Compound; Space group; Case; Method; Remark; Result
Cr single atom on suspended monolayer h-BN containing a four-atom vacancy cluster (B + 3 nearest neighbours); -; -; rev-vdW-DF2 on r2SCAN+rVV10 geometries; the same calculation in r2SCAN+rVV10 missed its lab check; "adsorption energy at the most stable site, relative to the isolated atom (positive = bound) 1.61 eV; energy at the most stable site relative to an adatom on the pristine sheet -1.37 eV"
iridium; Fm-3m, no. 225; Ti on one Ir site paired with O displaced from the center of a second, vacant Ir site, 108-site supercell, 1.87 Å apart, on lattice sites 2.72 Å apart, sharing 2 host neighbours, O beside 2 Ir; PBEsol on rescaled r2SCAN geometries; "the same calculation in r2SCAN missed its lab check on indium's pairs in Cu and Ag; may include binding to the vacancy beside O; the interaction reaches far, so further shells and periodic images may matter"; E_bind (> 0 attractive, < 0 repulsive) 0.794 eV
aluminium; Fm-3m, no. 225; Si on one Al site paired with F displaced from the center of a second, vacant Al site, 108-site supercell; DFT (r2SCAN); "this method missed its lab check on indium's pairs in Cu and Ag; may include binding to the vacancy beside F"; binding energy Eb in the most energetically favorable arrangement identified (positive values indicate attraction) 0.112 eV
one In atom on free-standing graphene with a divacancy whose 4 rim atoms are replaced by N; -; -; r2SCAN+rVV10; this method missed its lab check; "adsorption energy at the most stable site, relative to the isolated atom (positive = bound) 4.07 eV; relative energy of the permeation transition state (reference: isolated atom) -2.83 eV; E_f at the lowest-energy site (μ_In = bulk In) -1.43 eV; formation energy of the pass-through transition state, referenced to bulk In -0.19 eV; energy at the most stable site relative to an adatom on the pristine sheet -3.13 eV; transition-state energy for passing through the sheet, relative to an adatom on the pristine sheet -1.89 eV"
single Ag atom on freestanding 1T-HfS2 monolayer with two S vacancies at nearest sites on opposite faces; -; -; HSE06+rVV10 on r2SCAN+rVV10 geometries; the same calculation in r2SCAN+rVV10 missed its lab check; "adsorption energy at the most stable site, relative to the isolated atom (positive = bound) 2.94 eV; relative energy of the permeation transition state (reference: isolated atom) -1.31 eV; energy at the most stable site relative to an adatom on the pristine sheet -1.61 eV; transition-state energy for passing through the sheet, relative to an adatom on the pristine sheet 0.03 eV"
one Ag atom on a free-standing 1H-MoSe2 monolayer with an Se tetravacancy, two adjacent sites vacant in both the top and bottom faces; -; -; r2SCAN+rVV10; this method missed its lab check; "adsorption energy at the most stable site, relative to the isolated atom (positive = bound) 2.62 eV; relative energy of the permeation transition state (reference: isolated atom) -1.37 eV; E_f at the lowest-energy site (μ_Ag = bulk Ag) 0.54 eV; formation energy of the pass-through transition state, referenced to bulk Ag 1.79 eV; energy at the most stable site relative to an adatom on the pristine sheet -1.78 eV; transition-state energy for passing through the sheet, relative to an adatom on the pristine sheet -0.53 eV"
single Mg atom on freestanding 1T-PtSe2 monolayer with two Se vacancies at nearest sites on opposite faces; -; -; r2SCAN+rVV10; this method missed its lab check; "adsorption energy at the most stable site, relative to the isolated atom (positive = bound) 3.22 eV; relative energy of the permeation transition state (reference: isolated atom) -2.24 eV; E_f at the lowest-energy site (μ_Mg = bulk Mg) -1.41 eV; formation energy of the pass-through transition state, referenced to bulk Mg -0.43 eV; energy at the most stable site relative to an adatom on the pristine sheet -2.24 eV; transition-state energy for passing through the sheet, relative to an adatom on the pristine sheet -1.27 eV"
one Ni atom on free-standing monolayer 1H-MoS2 with two neighbouring empty S columns; -; -; RPBE on r2SCAN+rVV10 geometries; the same calculation in r2SCAN+rVV10 missed its lab check; "adsorption energy at the most stable site, relative to the isolated atom (positive = bound) 3.52 eV; relative energy of the permeation transition state (reference: isolated atom) -1.74 eV; energy at the most stable site relative to an adatom on the pristine sheet -0.87 eV; transition-state energy for passing through the sheet, relative to an adatom on the pristine sheet 0.91 eV"
single Mo adatom on free-standing pristine graphene under 4% biaxial tensile strain; -; -; r2SCAN+rVV10; this method missed its lab check; "adsorption energy at the most stable site, relative to the isolated atom (positive = bound) 0.46 eV; relative energy of the permeation transition state (reference: isolated atom) 4.59 eV; E_f at the lowest-energy site (μ_Mo = bulk Mo) 5.53 eV; formation energy of the pass-through transition state, referenced to bulk Mo 10.58 eV"
single rhenium adatom on suspended monolayer GaS without defects; -; -; HSE06+rVV10 on r2SCAN+rVV10 geometries; "the same calculation in r2SCAN+rVV10 missed its lab check; a second code binds it more weakly"; adsorption energy at the most stable site, relative to the isolated atom (positive = bound) 4.10 eV
Sb adatom on a free-standing 1H-WS2 monolayer with a V_S2 column vacancy (top and bottom S of the same column missing); -; -; r2SCAN+rVV10; "this method missed its lab check; a lower state that displaces an atom of the sheet isn't counted"; "adsorption energy at the most stable site, relative to the isolated atom (positive = bound) 2.65 eV; E_f at the lowest-energy site (μ_Sb = bulk Sb) 0.14 eV; energy at the most stable site relative to an adatom on the pristine sheet -2.42 eV"
Pd adatom on free-standing O-doped 1H-WSe2 monolayer (one upper-face Se replaced by O); -; -; HSE06+rVV10 on r2SCAN+rVV10 geometries; the same calculation in r2SCAN+rVV10 missed its lab check; "adsorption energy at the most stable site, relative to the isolated atom (positive = bound) 1.88 eV; relative energy of the permeation transition state (reference: isolated atom) 1.77 eV; energy at the most stable site relative to an adatom on the pristine sheet 0.01 eV; transition-state energy for passing through the sheet, relative to an adatom on the pristine sheet 3.66 eV"
one Ru adatom on free-standing monolayer 1H-MoS2 with a 21.8° pentagon/heptagon tilt grain boundary (Mo-Mo bonded); -; -; rev-vdW-DF2 on r2SCAN+rVV10 geometries; the same calculation in r2SCAN+rVV10 missed its lab check; "adsorption energy at the most stable site, relative to the isolated atom (positive = bound) 6.03 eV; relative energy of the permeation transition state (reference: isolated atom) -4.93 eV; energy at the most stable site relative to an adatom on the pristine sheet -2.83 eV; transition-state energy for passing through the sheet, relative to an adatom on the pristine sheet -1.74 eV"
one Y atom on free-standing monolayer h-BN with a six-atom hole (one ring); -; -; rev-vdW-DF2 on r2SCAN+rVV10 geometries; the same calculation in r2SCAN+rVV10 missed its lab check; "adsorption energy at the most stable site, relative to the isolated atom (positive = bound) 8.01 eV; energy at the most stable site relative to an adatom on the pristine sheet -7.44 eV"
lone Ca atom on free-standing graphene with a triangular tetravacancy (central C and its three neighbours missing) singly H-terminated at its 6 rim sites; -; -; HSE06+rVV10 on r2SCAN+rVV10 geometries; the same calculation in r2SCAN+rVV10 missed its lab check; "adsorption energy at the most stable site, relative to the isolated atom (positive = bound) 2.19 eV; relative energy of the permeation transition state (reference: isolated atom) -1.70 eV; energy at the most stable site relative to an adatom on the pristine sheet -1.29 eV; transition-state energy for passing through the sheet, relative to an adatom on the pristine sheet -0.80 eV"
single nickel adatom on suspended monolayer HfSe2 (1T polytype) without defects; -; -; r2SCAN+rVV10; this method missed its lab check; "adsorption energy at the most stable site, relative to the isolated atom (positive = bound) 4.00 eV; E_f at the lowest-energy site (μ_Ni = bulk Ni) 0.85 eV"
copper dialuminide; I4/mcm, no. 140; interstitial C paired with interstitial H, θ phase structure, 96-site supercell; DFT (r2SCAN); not checked against measurements; binding energy Eb in the most energetically favorable arrangement identified (positive values indicate attraction) 0.152 eV
copper; Fm-3m, no. 225; Al_Cu-O_i pair, 108-site supercell, 1.77 Å apart, sharing no host neighbours, O beside 5 Cu; PBEsol on rescaled r2SCAN geometries; not checked against measurements; E_bind (> 0 attractive, < 0 repulsive) 0.648 eV
metallic silver; Fm-3m, no. 225; substitutional In-Pd pair (both on Ag sites), 108-site supercell, 2.79 Å apart, on lattice sites 2.90 Å apart, sharing 4 host neighbours; RPBE on rescaled r2SCAN geometries; the same calculation in r2SCAN missed its lab check on indium's pairs in Cu and Ag; E_bind (> 0 attractive, < 0 repulsive) 0.094 eV
one Na atom on an unsupported 1H-MoS2 monolayer in which a single Mo is replaced with Nb; -; -; r2SCAN+rVV10; this method missed its lab check; "adsorption energy at the most stable site, relative to the isolated atom (positive = bound) 3.35 eV; relative energy of the permeation transition state (reference: isolated atom) 5.93 eV; E_f at the lowest-energy site (μ_Na = bulk Na) -2.22 eV; formation energy of the pass-through transition state, referenced to bulk Na 7.06 eV; energy at the most stable site relative to an adatom on the pristine sheet -1.86 eV; transition-state energy for passing through the sheet, relative to an adatom on the pristine sheet 7.42 eV"
lone platinum atom on a free-standing one-layer 1T-PtS2 membrane with one missing S atom in the top face; -; -; HSE06+rVV10 on r2SCAN+rVV10 geometries; the same calculation in r2SCAN+rVV10 missed its lab check; "adsorption energy at the most stable site, relative to the isolated atom (positive = bound) 5.73 eV; relative energy of the permeation transition state (reference: isolated atom) -1.76 eV; energy at the most stable site relative to an adatom on the pristine sheet -2.62 eV; transition-state energy for passing through the sheet, relative to an adatom on the pristine sheet 1.36 eV"
one Sn atom on an unsupported 1H-MoS2 monolayer in which a single Mo is replaced with Nb; -; -; r2SCAN+rVV10; this method missed its lab check; "adsorption energy at the most stable site, relative to the isolated atom (positive = bound) 2.66 eV; relative energy of the permeation transition state (reference: isolated atom) 4.08 eV; E_f at the lowest-energy site (μ_Sn = bulk Sn) 0.73 eV; formation energy of the pass-through transition state, referenced to bulk Sn 7.47 eV; energy at the most stable site relative to an adatom on the pristine sheet -1.48 eV; transition-state energy for passing through the sheet, relative to an adatom on the pristine sheet 5.27 eV"
one In atom on an unsupported 1H-MoS2 monolayer in which a single Mo is replaced with Nb; -; -; HSE06+rVV10 on r2SCAN+rVV10 geometries; the same calculation in r2SCAN+rVV10 missed its lab check; "adsorption energy at the most stable site, relative to the isolated atom (positive = bound) 3.48 eV; relative energy of the permeation transition state (reference: isolated atom) 4.21 eV; energy at the most stable site relative to an adatom on the pristine sheet -2.00 eV; transition-state energy for passing through the sheet, relative to an adatom on the pristine sheet 5.70 eV"
single Ta atom on suspended single-layer 1H-WS2 with one V_S in the top face; -; -; RPBE on r2SCAN+rVV10 geometries; the same calculation in r2SCAN+rVV10 missed its lab check; "adsorption energy at the most stable site, relative to the isolated atom (positive = bound) 4.91 eV; relative energy of the permeation transition state (reference: isolated atom) -1.06 eV; energy at the most stable site relative to an adatom on the pristine sheet -3.36 eV; transition-state energy for passing through the sheet, relative to an adatom on the pristine sheet 0.49 eV"